{"formula": "C13H11N3O2", "sg": "Cc", "xc": "HSE06 hybrid DFT", "calculated band gap [eV]": 2.19}
{"formula": "RbAgCoBr4", "sg": "P2_1/m", "xc": "r2SCAN+U+rVV10", "mean Bader charge (Rb) [e]": 0.86, "mean Bader charge (Ag) [e]": 0.52, "mean Bader charge (Co) [e]": 1.06, "mean Bader charge (Br) [e]": -0.61}
{"formula": "Y3AgIn3Ge2", "sg": "P-62m", "xc": "r2SCAN meta-GGA", "states at the Fermi level per eV per atom of its element (Y 4d)": 0.70, "states at the Fermi level per eV per atom of its element (Ag 4d)": 0.10, "states at the Fermi level per eV per atom of its element (In 5s)": 0.075, "states at the Fermi level per eV per atom of its element (In 5p)": 0.22, "states at the Fermi level per eV per atom of its element (Ge 4s)": 0.029, "states at the Fermi level per eV per atom of its element (Ge 4p)": 0.27}
{"formula": "K2Mn(SeO4)2·2H2O", "sg": "P-1", "xc": "r2SCAN+U", "elastic constant (C11) [GPa]": 88.8, "elastic constant (C12) [GPa]": 31.1, "elastic constant (C13) [GPa]": 19.9, "elastic constant (C22) [GPa]": 45.4, "elastic constant (C23) [GPa]": 17.3, "elastic constant (C33) [GPa]": 54.4}
{"formula": "Ca6N3Br2Cl", "sg": "P-3m1", "xc": "r2SCAN meta-GGA", "calculated least direct gap [eV]": 2.77}
{"formula": "Sr3AgSbO6", "sg": "R-3c", "xc": "r2SCAN meta-GGA", "electron density of states mass [m_e]": 0.39, "effective density of conduction states at 300 K [per cm³]": 6.1e+18, "distance to the next conduction band [eV]": 1.89, "hole mass [m_e]": 4.6, "hole density of states mass [m_e]": 13, "effective density of valence states at 300 K [per cm³]": 1.2e+21}
{"formula": "SrLaPd", "sg": "Cmcm", "xc": "r2SCAN+rVV10", "plasma frequency [eV]": 3.33, "rms Fermi velocity [×10⁵ m/s]": 3.95, "resistivity times mean free path [×10⁻¹⁶ Ω m²]": 18.7, "lowest plasma frequency [eV]": 2.49, "highest plasma frequency [eV]": 4.19, "resistivity times mean free path along best axis [×10⁻¹⁶ Ω m²]": 12.2}
{"formula": "AcAgF4", "sg": "P4/mmm", "xc": "r2SCAN shifted to the HSE06 gap", "refractive index at long wavelengths": 1.58, "electronic permittivity": 2.49, "refractive index at 589 nm": 1.59, "birefringence at long wavelengths": 0.009, "birefringence at 589 nm": 0.009, "Abbe number": 77}
{"formula": "Ni2FePdO6", "sg": "R3", "xc": "r2SCAN+U", "shear modulus [GPa]": 65.8, "Young's modulus [GPa]": 178, "Poisson ratio": 0.35, "density [g/cm³]": 6.22, "hydrostatic bulk modulus [GPa]": 197, "universal anisotropy index": 0.71}
{"formula": "BaW2P2", "sg": "I4/mmm", "xc": "r2SCAN meta-GGA", "unscreened plasma energy of free electrons [eV]": 3.00, "least unscreened plasma energy over polarisations [eV]": 1.18, "lowest plasmon [eV]": 18.08, "sunlight absorbed by an opaque piece [%]": 56, "daylight through a 10 nm film [%]": 27, "width of hyperbolic range [eV]": 0.00}
{"formula": "MnWO4", "sg": "C2/c", "measured": "MnWO4 (huebnerite, P2/c): formation enthalpy -312 kcal/mol (298 K)", "xc": "r2SCAN+U", "formation energy [eV/atom]": -2.19}
{"formula": "CaHfCu4Al2", "sg": "P-6m2", "xc": "r2SCAN meta-GGA", "reflectance (450 nm) [%]": 48, "reflectance (550 nm) [%]": 48, "reflectance (633 nm) [%]": 50, "reflectance (650 nm) [%]": 50}